Calculated properties

At the r2SCAN+rVV10//rev-vdW-DF2 level, the dissociation of adsorbed Ti(CH3)Cl2 into adsorbed Ti(CH3)Cl and Cl on the N/Ti-terminated TiN(100) surface (remark: this method puts whole depositions too far uphill) shows a reaction energy with each species adsorbed separately of 0.57 eV.
According to DFT-PBEsol, Se diffusion along the Σ5 (210)[001] symmetric tilt grain boundary in fcc Ag (remark: the same calculation in r2SCAN missed its lab check) has a diffusion activation energy along [001], including any defect formation of 0.86 eV.
According to transition-state theory on r2SCAN+rVV10, the etch step (*Ge)2(*GeH)SiH + HCl(g) → (*Ge)(*GeH)SiHCl + *GeH (HCl breaking the Si-Ge back bond) on H-covered Si0.5Ge0.5(100) surface (2×1, 1 H on each dimer atom) (at the Si atom initially bonded to one H (1.49 Å) and three Ge (2.38, 2.39, 2.45 Å), 2.38 Å bond cleaved, 1.22 nm² surface cell) (remark: this method missed its lab check on barriers; a lower path may exist; one random arrangement of the alloy) has a log10(r/s⁻¹) for barrier crossing per vacant site from the gas at 1 Torr and 25 °C of -16.4, a log10(r/s⁻¹) for barrier crossing per vacant site from the gas at 1 Torr and 250 °C of -7.9, a log10(r/s⁻¹) for barrier crossing per vacant site from the gas at 1 Torr and 600 °C of -3.3, a log10 of the elementary-step rate constant in s⁻¹ from the adsorbed state at T = 25 °C of -10.3 and a log10 of the elementary-step rate constant in s⁻¹ from the adsorbed state at T = 250 °C of -0.7.
At the rev-vdW-DF2 level, the reaction HfCpCl3* → HfCl3* + (Cp)* on Hf/N-terminated HfN(100) (remark: DFT didn't follow the whole path) shows a breaking Hf-C bond distance at the TS of 2.35 Å, an absolute value of the transition-state imaginary frequency, frozen slab of 52 1/cm, a net Bader charge on the adsorbate in the activated complex of -1.01 e and a ZPE difference between transition state and initial state of -0.07 eV.
At the DFT-r2SCAN level, titanium-site potassium in Ti2AlC (P6_3/mmc) (remark: not checked against measurements) shows a solution energy of K relative to bulk K and bulk Ti of 6.27 eV.
At the transition-state theory on PBEsol level, an O adatom on Rh(110) (remark: the same calculation in r2SCAN+rVV10 missed its lab check on barriers) shows a hop frequency per pathway in the easiest direction at 25 °C of 110 s⁻¹, a hop frequency per pathway in the easiest direction at 100 °C of 17000 s⁻¹, a hop frequency per pathway in the easiest direction at 250 °C of 5.2e+06 s⁻¹ and a hop frequency per pathway in the easiest direction at 400 °C of 1.3e+08 s⁻¹.
At the DFT-r2SCAN level, an O atom (bonded to 1 In, 1 Ga and 1 Zn; 2.70 Å from the defect) at interstitial H (charge -1; as H on metal; nearest metals Zn at 1.8 Å, In at 1.9 Å, Ga at 2.9 Å, Zn at 2.9 Å and In at 3.1 Å) in amorphous In-Ga-Zn-O (In:Ga:Zn = 1:4:1) (remark: such values missed their lab check; a learned potential made the glass; usually not the lowest form at this charge) shows an oxygen-17 quadrupolar coupling C_Q of 4.55 MHz and a quadrupole asymmetry parameter η of 0.67.
At the LAK with a full core hole on r2SCAN geometries level, an O atom (neighbours Zn at 1.92 Å (which has 3 O), In at 2.06 Å (6 O), In at 2.09 Å (4 O); 2.63 Å from the defect) at an O vacancy (charge +2; the missing O was bonded to 3 In; nearest metals In at 2.4 Å, In at 2.5 Å, Zn at 2.8 Å, In at 3.2 Å and In at 3.4 Å) in amorphous In-Zn oxide (In:Zn = 2:1) (remark: such values missed their lab check; a learned potential made the glass) shows an O K-edge onset energy relative to that of the same atom in the defect-free cell of -0.01 eV and an O K-edge XAS spectral centroid relative to that of the same atom in the absence of the defect of -0.22 eV.
At the harmonic transition-state theory on rev-vdW-DF2 level, the reaction SiH3Cl* → SiH2Cl* + H* on Co/Si-terminated CoSi(100) precovered with 3.4 CH2CHCH2 per nm² (1.17 nm² cell) (remark: this method missed its lab check on clean surfaces' barriers; the layer rearranges into a higher form than its reference, and a lower one may exist) shows a log10(k_rev/s⁻¹) at 300 °C, per site at unit coverages of 7.2 and a log10 of the unblocked reaction probability per gas-surface encounter at 300 °C (no blocking by the layer) of 0.0.
According to PBE0-D3(BJ)/SMD//B3LYP-D4 with 12 explicit outer waters, B(C2H3O2)(OH)2(aq) + H2O = B(C2H3O2)(OH)3⁻ + H⁺ (ligand, in any protonation state: acetate) (remark: the same calculation in ωB97M-V/SMD missed its lab check; the method's mean absolute error on like measurements is 2.2 log units) has a pKa (25 °C) of 0.4.
At the DD-r2SCAN level, interstitial hydrogen next to zirconium-site yttrium in ordered Hf0.5Zr0.5O2 (Pc) (net magnetization 1 μB (q = -1), 0 μB (q = -2), metastable geometry for q = -1) (remark: one charge is never the lowest (negative U); the host also self-traps holes; such values missed their lab check) shows a vertical emission energy for radiative hole capture at charge state -2 of 0.94 eV and a vertical optical ionization energy, hole to the valence band, initial charge state -1 of 5.36 eV.
At the PBEsol ΔSCF on r2SCAN+rVV10 geometries level, a C atom (bonded to 3 C and Ga; one of 3 alike) of intact adsorbed Ga(tBu)3 on α-cristobalite SiO2(101) with 4.9 single silanols per nm² (coverage 0.61 per nm²) (remark: not checked against measurements) shows a core-level C 1s binding-energy shift (relative to C bonded to 3 C and Ga in gaseous Ga(tBu)3) of -0.71 eV.
At the binary-encounter-Bethe (BEB) theory on Hartree-Fock orbitals with an ωB97M-V threshold level, gaseous InCl3(CO) (name: carbonyltrichloroindium) (remark: this method missed its lab check) shows a maximum total electron ionization cross section σ_max of 14.9 Å².
According to r2SCAN+rVV10, aniline adsorbed on AlN(0001), with OH on three in four of the top Al atoms and H2O on the rest (associative (non-dissociative) adsorption at 1.00 nm⁻²) (remark: the slab has an unscreened polarization field; the surface is metastable, as it has a lower form) has a deformation energy of the surface of 0.53 eV, an E_def(adsorbate) of 0.13 eV, an adsorbate-surface interaction energy E_int at the adsorbed geometry of -1.37 eV and a ΔEc,nl on adsorption (nonlocal dispersion term) of -0.35 eV.
At the RPBE at r2SCAN's lattice level, La on Hf's site next to interstitial H in HfSiO4 (I41/amd) (charge 0, C1 symmetry, local vibrational mode: the 2nd highest of 4, a bend or wag of H across its bond to O) shows a harmonic frequency calculated in the 96-atom host supercell with one k-point of 1264 1/cm.
According to r2SCAN on HSE06 geometries, Mn on Ga's site next to a vacancy of N in wurtzite GaN (P63mc) (charge +2, spin 3/2, about Cs symmetry, nucleus: Ga with 4 N at 1.93 to 1.95 Å, 3.24 Å from the atom with the most spin, mean of 2 alike) (remark: may be spin-contaminated; the isotropic part lacks core polarization; in a test radical the isotropic part was over 25% off the all-electron value) has a gallium-69 contact hyperfine constant of 27.4 MHz and an axial hyperfine coupling constant b of ⁶⁹Ga (with A∥ = a + 2b) of 1.91 MHz.
According to DFT-HSE06, aluminum-site zinc next to oxygen-site nitrogen in α-alumina (charge +1, spin 1/2, about C1 symmetry, nucleus: N with 1 O at 1.42 Å, 2 Al at 1.94 to 2.03 Å and 1 Zn at 2.22 Å, part of the defect and with the most spin) (remark: this charge is never the stable one) has a smallest-magnitude principal value of the ¹⁴N hyperfine tensor of -8.39 MHz, a ¹⁴N principal hyperfine coupling constant (middle by magnitude) of -9.57 MHz, an A(¹⁴N) principal value (largest in magnitude) of 107 MHz and a core-polarization correction to the ¹⁴N Fermi-contact hyperfine coupling of -38.4 MHz.
According to PBEsol on r2SCAN geometries, silicon-site vanadium in tungsten disilicide (WSi2) (I4/mmm) (remark: not checked against measurements; may not be converged with the cell's size) has a solution energy of V relative to bulk V and bulk Si of 2.09 eV.
At the r2SCAN+rVV10 level, the etch step (*Si)2SiCl2 + Cl2(g) → (*Si)SiCl3 + *SiCl (Cl2 breaking the Si-Si back bond; once the site has reacted with 1 Cl2) on Si(111) covered by 1 ML Cl (one per top Si atom) (simulation cell with a 1.15 nm² cross-section parallel to the surface) (remark: not checked against measurements; an adsorbed atom starts beneath the surface; includes the strain of a crowded layer) shows a reactant adsorption energy before reaction (negative means binding) of -0.20 eV.
According to LAK with a full core hole on r2SCAN geometries, an O atom (neighbours Zn at 2.02 Å (which has 4 O), In at 2.12 Å (5 O), In at 2.16 Å (5 O), Zn at 2.26 Å (4 O); 1.61 Å from the defect) at an O vacancy (charge +2; the missing O was bonded to 2 In and 2 Zn; nearest metals Zn at 2.1 Å, Zn at 2.2 Å, In at 2.3 Å, In at 2.8 Å and In at 3.3 Å) in amorphous In-Zn oxide (In:Zn = 1:1) (1 eV broadening, energy scale calibrated to ZnO's measured peak) (remark: not checked against measurements; a learned potential made the glass) has an O K-edge XAS peak cross-section (1st of 3 peaks) of 1.02 Mb, a σ_abs at O K-edge peak 2 of 3 of 0.95 Mb and an O K-edge XANES intensity at the top of peak 3 of 3 (as a cross section) of 0.49 Mb.
According to DFT-HSE06, a complex of one oxygen vacancy and 2 hydrogen atoms near the interface of SiO2 on the polar surfaces of GaN (2.5 Å inside the a-SiO2 layer, measured from interface 1 with the Ga-face (0001) of GaN) (remark: one site in one model; the passivant doesn't stay bonded at the defect; the defect moves or rebonds away from this site; this method missed its lab check) has a thermodynamic charge transition level ε(+4/+2) referenced to the GaN valence band maximum of 1.37 eV.
At the r2SCAN on geometries relaxed in each spin level, gaseous W(C5H4tBu)2Cl2 (from the crystal with space group P21, hypothetical packing copied from the Mo analogue) shows a ΔE(S = 0 → S = 1) of 82 kJ mol⁻¹.
According to G0W0@ωB97X-D3(BJ)//ωB97X-D3(BJ), gaseous Ge2 (name: digermanium) (remark: not checked against measurements) has a vertical ionization energy from occupied level 7 (counted from the HOMO, degenerate levels as one) of 17.5 eV.
According to DFT-r2SCAN, a Zn atom (bonded to 3 O; to 4 O without the defect; 2.71 Å from the defect) at an O vacancy holding one H (charge +1; as H on metal; the missing O was bonded to 4 Zn; nearest metals Zn at 1.8 Å, Zn at 2.1 Å, Zn at 2.7 Å, Zn at 2.8 Å and Ga at 3.5 Å) in amorphous In-Ga-Zn-O (In:Ga:Zn = 1:3:6) (remark: not checked against measurements; a learned potential made the glass; without the cell's charged background, about 0.2 eV higher per unit of positive charge; with the core hole its sign may differ) has an initial-state Zn 1s core-level binding energy shift relative to the Zn average in the defect-free film of 0.73 eV and an initial-state Zn 1s core-level binding energy shift relative to the same atom in the defect-free structure of 0.68 eV.